formula, system, method, remark, result
2H-MoS2 (space group P63/mmc) doped with 2.3×10²¹ cm⁻³ tantalum occupying 12.5% of the molybdenum sites, "layered bulk, periodic dopants (q = 0), undoped r2SCAN+rVV10 cell, w/o SOC", r²SCAN on r²SCAN+rVV10 geometries, not checked against measurements, energy of the conduction valley at K relative to the band edge (undoped host) 0.064 eV
Cd + Te system (two neutral atoms in free space), energetically lowest electronic state obtained, scalar-relativistic r²SCAN, -, energy of the next electron configuration found above the lowest at 2.4 Å separation 0.40 eV; energy of the next electron configuration found above the lowest at 2.6 Å separation 0.02 eV
B3 (zinc blende) Al0.75Sc0.25N containing 18.8 at.% substitutional Ca (cation-site basis) and 6.25% compensating V_N (N-site basis), "fully relaxed, single Al27Sc12Ca9N45 SQS", LDA, not checked against measurements, a 4.587 angstrom
gaseous SiMe(NHMe), name: methyl(methylamido)silicon, binary-encounter-Bethe (BEB) theory on Hartree-Fock orbitals with an ωB97M-V threshold, not checked against measurements, total ionisation cross section σ_ion for 10 eV electrons 0.549 Å²; total ionisation cross section σ_ion for 12 eV electrons 1.26 Å²; total ionisation cross section σ_ion for 15 eV electrons 2.44 Å²; total ionisation cross section σ_ion for 20 eV electrons 5.00 Å²; total ionisation cross section σ_ion for 30 eV electrons 8.58 Å²; total ionisation cross section σ_ion for 50 eV electrons 11.3 Å²
gas-phase dissociative electron attachment e⁻ + HfCl3(Me-amd) → HfCl2(Me-amd) + Cl⁻, "Me-amd: N,N'-dimethylacetamidinato", ωB97M-V//ωB97X-D3(BJ), not checked against measurements, thermodynamic energy threshold E_thr at 0 K 1.66 eV
He + Ga system (two neutral atoms in free space), energetically lowest electronic state obtained, scalar-relativistic r²SCAN, -, energy of the HOMO with the atoms 1.3 Å apart -3.48 eV; energy of the HOMO with the atoms 1.4 Å apart -3.38 eV; energy of the HOMO with the atoms 1.5 Å apart -3.31 eV; energy of the HOMO with the atoms 1.6 Å apart -3.26 eV; energy of the HOMO with the atoms 1.8 Å apart -3.19 eV; energy of the HOMO with the atoms 2 Å apart -3.16 eV
"Sc- and Nb-codoped o-Hf0.5Zr0.5O2 (Pca2₁), Sc at 12.5% and Nb at 12.5% of the cation sublattice", "no applied stress, one quasirandom Hf12Zr12Sc4Nb4O64 supercell, single-domain homogeneous reversal by way of the T phase (P4_2/nmc)", r²SCAN, not checked against measurements, "polarisation switching barrier 52.0 meV per formula unit; energy of the polarization-reversed state with respect to the starting state, for a fixed dopant arrangement -1.4 meV per formula unit; ferroelectric polarization P_s along c, half of the total reversal 2P_s 52.5 μC/cm2"
an isolated pair of neutral Ne and In atoms, "lowest electronic state found, relative to the separate atoms", scalar-relativistic PBE0, not checked against measurements, interaction potential at an internuclear distance of 0.5 Å 972.1 eV; interaction potential at an internuclear distance of 0.6 Å 548.9 eV; interaction potential at an internuclear distance of 0.7 Å 328.7 eV; interaction potential at an internuclear distance of 0.8 Å 207.3 eV; interaction potential at an internuclear distance of 0.9 Å 135.3 eV; interaction potential at an internuclear distance of 1 Å 88.10 eV
amorphous MgSiO3, "one H2 molecule, at one cell's lowest site, centred 2.43 Å from the nearest atom of the undisturbed glass, closest contact H to O 2.19 Å", PBE0-D3(BJ) on r²SCAN+rVV10 geometries, not checked against measurements; a learned potential made the glass, "insertion energy (from the gas phase, negative when bound) -0.18 eV"
amorphous In-Ga mixed oxide with a molar In-to-Ga ratio of 1:5, "O atom (neighbours Ga at 1.79 Å (which has 4 O), Ga at 1.82 Å (4 O); 3.7 Å from the defect) at an O vacancy (charge +2; the missing O was bonded to 4 Ga; nearest metals Ga at 2.2 Å, Ga at 2.2 Å, Ga at 2.5 Å, Ga at 2.7 Å and Ga at 3.5 Å)", LAK on r²SCAN geometries, such values missed their lab check; a learned potential made the glass, ¹⁷O NMR quadrupolar coupling parameter C_Q 4.41 MHz; EFG tensor asymmetry 0.83
the gas-phase dissociative electron attachment e⁻ + GeCl(NH2)2 → Ge(NH2)2 + Cl⁻, -, r²SCAN-D4//ωB97X-D3(BJ), not checked against measurements, thermodynamic energy threshold E_thr at 0 K -1.35 eV
amorphous InGaZnO4 (cooled at 3 K/ps), "O atom (bonded to 1 Ga and 3 Zn; 2.88 Å from the defect) at an O vacancy holding one H (charge +1; as H on metal; the missing O was bonded to 1 Ga and 2 Zn; nearest metals Ga at 1.5 Å, Zn at 2.0 Å, Zn at 2.6 Å, Ga at 2.9 Å and Ga at 2.9 Å)", LAK on r²SCAN geometries, such values missed their lab check; a learned potential made the glass; includes a lasting rearrangement of the glass, ¹⁷O NMR quadrupolar coupling parameter C_Q 2.62 MHz
"NEt3 adsorbed on TiN(111), with a full layer of O in the places of the next N, and H on one O in three", "coverage 1.08 per nm², reacted: C6H16N (with H from the surface, unbound)", rev-vdW-DF2, not checked against measurements; an idealized termination; other products may be lower, adsorption energy of the reacted state relative to the gas-phase molecule (negative if exothermic) -1.23 eV
amorphous WO3 with 4.1 OH per nm² (a model of tungsten's native oxide), "bis(acetylacetonato)dicarbonylruthenium adsorbed, 1.46 nm² cell", HSE06-D3(BJ)//r²SCAN+rVV10, not checked against measurements; one patch of a glass that a learned potential made, non-dissociative adsorption energy (negative if bound) -1.25 eV
"Zn and Si co-doped wurtzite GaN (4.17% and 4.17% of cation sites, respectively)", "zero pressure, one Ga44Zn2Si2N48 SQS, single-domain state", LDA, not checked against measurements, "piezoelectric coefficient e33 0.81 C m⁻²; piezoelectric coefficient e31 -0.47 C m⁻²; piezoelectric coefficient e15 -0.32 C m⁻²; e31,f piezoelectric coefficient of a substrate-clamped film -0.67 C m⁻²"
CHCCHCC* → CHCC* + CHC* on Al/Ir-terminated IrAl(110), -, rev-vdW-DF2, not checked against measurements, reaction energy at infinite separation of the adsorbed species 1.07 eV
reaction CoH(PF3)4(g) + 1/2 AlCl3(g) → Co(s) + 1/2 AlCl(g) + 4 PF3(g) + HCl(g), -, RPBE//rev-vdW-DF2, "this method missed its lab check, putting depositions too far uphill", "ΔE_rxn (electronic) 3.05 eV; Gibbs reaction energy at 200 °C, all gases at 1 bar each -0.26 eV; Gibbs reaction energy at 300 °C, all gases at 1 bar each -0.89 eV; Gibbs reaction energy at 400 °C, all gases at 1 bar each -1.51 eV"
ZB AlN containing 4.17% boron (cation basis), "fully relaxed, single Al46B2N48 SQS", r²SCAN+rVV10, -, volume per cation 20.37 Å^3
WOF on W(110), -, r²SCAN+rVV10//rev-vdW-DF2, the same calculation in rev-vdW-DF2 missed its lab check, "E_ad (negative = bound) -6.50 eV; E_f (vs. W(s), HF(g), H2O(g), H2(g)) -2.39 eV"
"slab model of the orthorhombic Pca21 HfO2 (011) surface (free-standing, 8 cation layers)", "polar axis c, with 1 × (O²⁻ added on the positive face and O²⁻ taken off on the negative face) per 37 Å² cell", r²SCAN on r²SCAN+rVV10 geometries, not checked against measurements, energy of the parent bulk crystal relative to the bulk monoclinic (P21/c) phase 61.7 meV per cation
gas-phase dissociative ionization e⁻ + Me-amd → CH3NC(CH3)NCH2⁺ + H + 2 e⁻, "parent molecule: the neutral radical of the N,N'-dimethylacetamidinato ligand", PBE0-D3(BJ)//ωB97X-D3(BJ), not checked against measurements, thermodynamic energy threshold E_thr at 0 K 9.99 eV
wurtzite-type ZnO with magnesium substituted on 50% of the cation sites, "(0001) film, -2% epitaxial strain, one Zn24Mg24O48 SQS supercell", r²SCAN, not checked against measurements, a 3.189 angstrom; c 5.257 angstrom
rutile TiO2, "(110) film strained 25% of the way to the lattice of MoO2, space group Imma", PBEsol, not checked against measurements, strain energy E_strain relative to the zero-stress cell 9.9 meV per formula unit; mean in-plane stress (positive for tension) -1.2 GPa; in-plane strain imposed via the basal lattice parameter (positive = tensile) 1.37 %; strain applied to the film plane via the c lattice parameter (tension positive) -1.41 %
"SiO2 (amorphous, Si:OH = 6:1, model formula Si36O75H6)", one HCl molecule, PBE0-D3(BJ) on r²SCAN+rVV10 geometries, not checked against measurements; the glass is a bond-switching model, "ΔE_sol (free gas → lowest-energy site, negative if exothermic, median over 5 cells) -0.46 eV"